First-principles data

Calculations on Mg5ZrRh6 (space group Cmmm, orthorhombic) with r²SCAN yield a (ρλ)_max (worst transport axis) of 12.9 ×10⁻¹⁶ Ω m². Calculations on CaYRh2Zn (space group Imm2) with r²SCAN yield a bulk modulus of 97 GPa. Calculations on (NH4)2VO(P2O7) (space group P4bm) with r2SCAN+U+rVV10 yield a mh* (ab plane) of 4.0 m_0. Calculations on Ho3PON4 (space group I4/mcm, tetragonal) with r²SCAN yield a modulus of rigidity (G) of 131 GPa, a Young's modulus of 321 GPa, a lateral contraction ratio ν of 0.23, a ρ_calc of 9.49 g/cm3, a bulk modulus −V(∂P/∂V) of 195 GPa and an elastic anisotropy index Aᵁ of 0.11. Calculations on Cu3Ag (space group P-1, triclinic) with r²SCAN yield an E_form of 0.10 eV per atom. Calculations on CsAlAs2O7 (space group P-1, triclinic) with r2SCAN + SOC yield a spin splitting of the valence band of 0.00 meV, a spin-splitting coefficient αVB of 0.00 eV Å, a conduction-band spin splitting of 0.00 meV and a CB spin-splitting coefficient α of 0.00 eV Å. With r2SCAN+rVV10, we obtain for Ba2Sr4As3O2 (space group I4/mmm, tetragonal) a bulk modulus of 47 GPa. With r²SCAN, we obtain for Ti5Al2C3 (space group R-3m) a zz component of the Al electric-field-gradient tensor in its principal axis system of -4.44 ×10²¹ V/m², a η of the EFG at Al of 0.00, a magnitude of the Al quadrupole coupling constant of 15.7 MHz and a highest Al NQR frequency of 4.72 MHz. With r2SCAN+rVV10, we obtain for RbPmTe2 (space group R-3m, rhombohedral) an energy separation between the two highest valence bands of 0.00 eV. Calculations on Ac2BrF5 (space group Immm) with r²SCAN yield a n(F 2p) per atom summed over filled states of 5.4 and a DOS-weighted average of E − E_VBM over occupied F 2p states of -2.77 eV. Calculations on Ba5Co4MnO14 (space group P2_1, monoclinic) with r2SCAN+U yield a valence band edge splitting ΔEv between spin channels of 0.12 eV and an opposite-spin conduction band edge above the CBM of 1.84 eV. With r²SCAN, we obtain for ScCrS3 (space group R-3, rhombohedral) a C11 of 151 GPa, a C12 of 64.9 GPa, a C13 of 66.3 GPa, a C33 of 145 GPa, a C44 of 61.4 GPa and a C14 of -7.4 GPa.